First-principles data

With scalar-relativistic CCSD(T), we obtain for a free pair of neutral aluminum and technetium atoms (lowest electronic state found, head-on collision, vs. center-of-mass energy) (remark: not checked against measurements; less sure, as one determinant describes the pair poorly) a distance of closest approach (at 10 eV) of 1.502 Å.

With scalar-relativistic r2SCAN, we obtain for a free pair of neutral helium and platinum atoms (lowest electronic state found, head-on collision, vs. center-of-mass energy) (remark: not checked against measurements; lacks spin-orbit coupling, which matters here) a distance of closest approach (at 1 eV) of 1.484 Å, a distance of closest approach (at 3 eV) of 1.282 Å, a distance of closest approach (at 10 eV) of 1.078 Å, a distance of closest approach (at 30 eV) of 0.881 Å and a distance of closest approach (at 100 eV) of 0.660 Å.

Calculations on a free pair of neutral nitrogen and thallium atoms (lowest electronic state found, head-on collision, vs. center-of-mass energy) with scalar-relativistic LDA (remark: not checked against measurements; lacks spin-orbit coupling, which matters here) yield a distance of closest approach (at 1 eV) of 1.558 Å, a distance of closest approach (at 3 eV) of 1.477 Å, a distance of closest approach (at 10 eV) of 1.327 Å, a distance of closest approach (at 30 eV) of 1.140 Å and a distance of closest approach (at 100 eV) of 0.904 Å.

Calculations on a free pair of neutral lithium and rhodium atoms (lowest electronic state found, head-on collision, vs. center-of-mass energy) with scalar-relativistic MP2 (remark: not checked against measurements) yield a distance of closest approach (at 1 eV) of 1.419 Å, a distance of closest approach (at 3 eV) of 1.304 Å, a distance of closest approach (at 10 eV) of 1.124 Å, a distance of closest approach (at 30 eV) of 0.928 Å, a distance of closest approach (at 100 eV) of 0.695 Å and a distance of closest approach (at 300 eV) of 0.4968 Å.

Calculations on a free pair of neutral germanium and rhodium atoms (lowest electronic state found, head-on collision, vs. center-of-mass energy) with scalar-relativistic MP2 (remark: not checked against measurements; far from CCSD(T), as second order isn't enough) yield a distance of closest approach (at 1 eV) of 1.648 Å, a distance of closest approach (at 3 eV) of 1.599 Å and a distance of closest approach (at 10 eV) of 1.485 Å.

With scalar-relativistic ωB97M-V, we obtain for a free pair of neutral niobium and gold atoms (lowest electronic state found, head-on collision, vs. center-of-mass energy) (remark: not checked against measurements) a distance of closest approach (at 1000 eV) of 0.730 Å and a distance of closest approach (at 3000 eV) of 0.533 Å.

Calculations on an isolated pair of neutral Ge and Tc atoms (lowest electronic state found, head-on collision, by centre-of-mass energy) with scalar-relativistic ωB97M-V (remark: not checked against measurements) yield a distance of closest approach (at 1000 eV) of 0.618 Å and a distance of closest approach (at 3000 eV) of 0.445 Å.

With scalar-relativistic r2SCAN, we obtain for a free pair of neutral ruthenium and tellurium atoms (lowest electronic state found, head-on collision, vs. center-of-mass energy) (remark: not checked against measurements) a distance of closest approach (at 1 eV) of 1.918 Å, a distance of closest approach (at 3 eV) of 1.850 Å, a distance of closest approach (at 10 eV) of 1.695 Å, a distance of closest approach (at 30 eV) of 1.489 Å, a distance of closest approach (at 100 eV) of 1.223 Å and a distance of closest approach (at 300 eV) of 0.967 Å.

Calculations on an isolated pair of neutral H and Si atoms (lowest electronic state found, head-on collision, by centre-of-mass energy) with scalar-relativistic PBE0 (remark: not checked against measurements) yield a distance of closest approach (at 1000 eV) of 0.1094 Å.

Calculations on an isolated pair of neutral Zr and Lu atoms (lowest electronic state found, head-on collision, by centre-of-mass energy) with scalar-relativistic Hartree-Fock (remark: not checked against measurements) yield a distance of closest approach (at 1000 eV) of 0.693 Å and a distance of closest approach (at 3000 eV) of 0.513 Å.

With scalar-relativistic LDA, we obtain for an isolated pair of neutral Li and Ni atoms (lowest electronic state found, head-on collision, by centre-of-mass energy) (remark: not checked against measurements) a distance of closest approach (at 1000 eV) of 0.261 Å and a distance of closest approach (at 3000 eV) of 0.1532 Å.

Calculations on a free pair of neutral nickel and indium atoms (lowest electronic state found, head-on collision, vs. center-of-mass energy) with scalar-relativistic ωB97M-V (remark: not checked against measurements) yield a distance of closest approach (at 1 eV) of 1.911 Å, a distance of closest approach (at 3 eV) of 1.796 Å, a distance of closest approach (at 10 eV) of 1.587 Å, a distance of closest approach (at 30 eV) of 1.360 Å, a distance of closest approach (at 100 eV) of 1.096 Å and a distance of closest approach (at 300 eV) of 0.852 Å.

With scalar-relativistic Hartree-Fock, we obtain for a free pair of neutral copper and hafnium atoms (lowest electronic state found, head-on collision, vs. center-of-mass energy) (remark: not checked against measurements) a distance of closest approach (at 300 eV) of 0.854 Å, a distance of closest approach (at 1000 eV) of 0.646 Å and a distance of closest approach (at 3000 eV) of 0.4715 Å.

Calculations on a free pair of neutral hydrogen and yttrium atoms (lowest electronic state found, head-on collision, vs. center-of-mass energy) with scalar-relativistic Hartree-Fock (remark: not checked against measurements) yield a distance of closest approach (at 1 eV) of 1.342 Å, a distance of closest approach (at 3 eV) of 1.226 Å, a distance of closest approach (at 10 eV) of 1.005 Å, a distance of closest approach (at 30 eV) of 0.763 Å, a distance of closest approach (at 100 eV) of 0.521 Å and a distance of closest approach (at 300 eV) of 0.3266 Å.

With scalar-relativistic r2SCAN, we obtain for a free pair of neutral silicon and arsenic atoms (lowest electronic state found, head-on collision, vs. center-of-mass energy) (remark: not checked against measurements) a distance of closest approach (at 1000 eV) of 0.4869 Å and a distance of closest approach (at 3000 eV) of 0.3216 Å.

Calculations on a free pair of neutral iron and palladium atoms (lowest electronic state found, head-on collision, vs. center-of-mass energy) with scalar-relativistic MP2 (remark: not checked against measurements) yield a distance of closest approach (at 100 eV) of 1.027 Å, a distance of closest approach (at 300 eV) of 0.810 Å, a distance of closest approach (at 1000 eV) of 0.603 Å and a distance of closest approach (at 3000 eV) of 0.4269 Å.

With scalar-relativistic MP2, we obtain for a free pair of neutral sulfur and calcium atoms (lowest electronic state found, head-on collision, vs. center-of-mass energy) (remark: not checked against measurements) a distance of closest approach (at 3000 eV) of 0.2909 Å.

Calculations on a free pair of neutral yttrium and cadmium atoms (lowest electronic state found, head-on collision, vs. center-of-mass energy) with scalar-relativistic Hartree-Fock (remark: not checked against measurements) yield a distance of closest approach (at 1 eV) of 2.700 Å, a distance of closest approach (at 3 eV) of 2.267 Å, a distance of closest approach (at 10 eV) of 1.863 Å, a distance of closest approach (at 30 eV) of 1.519 Å, a distance of closest approach (at 100 eV) of 1.186 Å and a distance of closest approach (at 300 eV) of 0.929 Å.

Calculations on an isolated pair of neutral Kr and Rh atoms (lowest electronic state found, head-on collision, by centre-of-mass energy) with scalar-relativistic PBE0 (remark: not checked against measurements) yield a distance of closest approach (at 1000 eV) of 0.652 Å and a distance of closest approach (at 3000 eV) of 0.4658 Å.

With scalar-relativistic CCSD(T), we obtain for a free pair of neutral calcium and tellurium atoms (lowest electronic state found, head-on collision, vs. center-of-mass energy) (remark: not checked against measurements) a distance of closest approach (at 1000 eV) of 0.607 Å and a distance of closest approach (at 3000 eV) of 0.415 Å.

With scalar-relativistic Hartree-Fock, we obtain for a free pair of neutral nitrogen and niobium atoms (lowest electronic state found, head-on collision, vs. center-of-mass energy) (remark: not checked against measurements) a distance of closest approach (at 1 eV) of 1.390 Å, a distance of closest approach (at 3 eV) of 1.322 Å, a distance of closest approach (at 10 eV) of 1.192 Å, a distance of closest approach (at 30 eV) of 1.030 Å, a distance of closest approach (at 100 eV) of 0.826 Å and a distance of closest approach (at 300 eV) of 0.630 Å.

With scalar-relativistic Hartree-Fock, we obtain for a free pair of neutral lithium and carbon atoms (lowest electronic state found, head-on collision, vs. center-of-mass energy) (remark: not checked against measurements) a distance of closest approach (at 1 eV) of 1.322 Å, a distance of closest approach (at 3 eV) of 1.218 Å, a distance of closest approach (at 10 eV) of 0.964 Å, a distance of closest approach (at 30 eV) of 0.654 Å, a distance of closest approach (at 100 eV) of 0.4224 Å and a distance of closest approach (at 300 eV) of 0.2675 Å.

Calculations on a free pair of neutral zinc and tungsten atoms (lowest electronic state found, head-on collision, vs. center-of-mass energy) with scalar-relativistic CCSD(T) (remark: not checked against measurements) yield a distance of closest approach (at 300 eV) of 0.871 Å.

With scalar-relativistic r2SCAN, we obtain for a free pair of neutral hydrogen and phosphorus atoms (lowest electronic state found, head-on collision, vs. center-of-mass energy) (remark: not checked against measurements) a distance of closest approach (at 1 eV) of 0.989 Å, a distance of closest approach (at 3 eV) of 0.929 Å, a distance of closest approach (at 10 eV) of 0.800 Å, a distance of closest approach (at 30 eV) of 0.627 Å, a distance of closest approach (at 100 eV) of 0.4012 Å and a distance of closest approach (at 300 eV) of 0.228 Å.

With scalar-relativistic r2SCAN, we obtain for a free pair of neutral helium and tin atoms (lowest electronic state found, head-on collision, vs. center-of-mass energy) (remark: not checked against measurements) a distance of closest approach (at 1 eV) of 1.760 Å, a distance of closest approach (at 3 eV) of 1.478 Å, a distance of closest approach (at 10 eV) of 1.188 Å, a distance of closest approach (at 30 eV) of 0.938 Å, a distance of closest approach (at 100 eV) of 0.670 Å and a distance of closest approach (at 300 eV) of 0.456 Å.

Calculations on a free pair of neutral tellurium and barium atoms (lowest electronic state found, head-on collision, vs. center-of-mass energy) with scalar-relativistic MP2 (remark: not checked against measurements) yield a distance of closest approach (at 1 eV) of 2.249 Å, a distance of closest approach (at 3 eV) of 2.157 Å, a distance of closest approach (at 10 eV) of 1.960 Å, a distance of closest approach (at 30 eV) of 1.682 Å, a distance of closest approach (at 100 eV) of 1.335 Å and a distance of closest approach (at 300 eV) of 1.032 Å.

With scalar-relativistic LDA, we obtain for a pair of neutral Ne atoms in vacuum (lowest electronic state found, head-on collision, vs. center-of-mass energy) (remark: the same calculation in r2SCAN missed its lab check on noble gases' repulsion below 80 eV) a distance of closest approach (at 1 eV) of 1.738 Å, a distance of closest approach (at 3 eV) of 1.523 Å, a distance of closest approach (at 10 eV) of 1.275 Å, a distance of closest approach (at 30 eV) of 1.034 Å, a distance of closest approach (at 100 eV) of 0.684 Å and a distance of closest approach (at 300 eV) of 0.4807 Å.

Calculations on an isolated pair of neutral B and Hf atoms (lowest electronic state found, head-on collision, by centre-of-mass energy) with scalar-relativistic ωB97M-V (remark: not checked against measurements; lacks spin-orbit coupling, which matters here) yield a distance of closest approach (at 1 eV) of 1.557 Å, a distance of closest approach (at 3 eV) of 1.454 Å, a distance of closest approach (at 10 eV) of 1.263 Å, a distance of closest approach (at 30 eV) of 1.049 Å, a distance of closest approach (at 100 eV) of 0.818 Å and a distance of closest approach (at 300 eV) of 0.609 Å.

Calculations on a free pair of neutral indium and cesium atoms (lowest electronic state found, head-on collision, vs. center-of-mass energy) with scalar-relativistic MP2 (remark: not checked against measurements) yield a distance of closest approach (at 1 eV) of 2.569 Å, a distance of closest approach (at 3 eV) of 2.307 Å, a distance of closest approach (at 10 eV) of 1.954 Å, a distance of closest approach (at 30 eV) of 1.621 Å, a distance of closest approach (at 100 eV) of 1.278 Å and a distance of closest approach (at 300 eV) of 1.009 Å.

Calculations on a free pair of neutral sulfur and yttrium atoms (lowest electronic state found, head-on collision, vs. center-of-mass energy) with scalar-relativistic ωB97M-V (remark: not checked against measurements) yield a distance of closest approach (at 1000 eV) of 0.531 Å and a distance of closest approach (at 3000 eV) of 0.3571 Å.

Calculations on a free pair of neutral germanium and osmium atoms (lowest electronic state found, head-on collision, vs. center-of-mass energy) with scalar-relativistic MP2 (remark: not checked against measurements; lacks spin-orbit coupling, which matters here) yield a distance of closest approach (at 1 eV) of 1.730 Å, a distance of closest approach (at 3 eV) of 1.677 Å, a distance of closest approach (at 10 eV) of 1.554 Å and a distance of closest approach (at 100 eV) of 1.123 Å.

Calculations on a free pair of neutral selenium and lutetium atoms (lowest electronic state found, head-on collision, vs. center-of-mass energy) with scalar-relativistic LDA (remark: not checked against measurements) yield a distance of closest approach (at 1 eV) of 1.783 Å, a distance of closest approach (at 3 eV) of 1.729 Å, a distance of closest approach (at 10 eV) of 1.600 Å, a distance of closest approach (at 30 eV) of 1.401 Å, a distance of closest approach (at 100 eV) of 1.135 Å and a distance of closest approach (at 300 eV) of 0.898 Å.